r²SCAN predicts that barium replacing strontium (BaSr) in monoclinic Sr2RuTlO6 (C2/m) (1 in 6) (remark: not the ground state) has a net spin magnetization integrated over the cell of 9 μ_B and a largest single-site spin moment (m_max) of 1.775 μ_B. r²SCAN gives titanium replacing calcium (TiCa) in tetragonal Ca2MgAg4Al3 (P-4m2) (25% Ti) (remark: doubtful: the run may have ended in a false, metastable or unconverged electronic or spin state) a net spin magnetization integrated over the cell of 0.098 μ_B and a largest single-site spin moment (m_max) of 0.104 μ_B. LMBJ gives rhenium replacing silicon (ReSi) in cubic perovskite strontium metasilicate (1 in 8) a net spin magnetization integrated over the cell of 3 μ_B and a largest single-site spin moment (m_max) of 2.439 μ_B. SOGGA11 gives a neutral W vacancy (site 5 of 5) in W5CrN6 (P3m1) (48-atom cell) (remark: doubtful) a net spin magnetization integrated over the cell of 5.919 μ_B.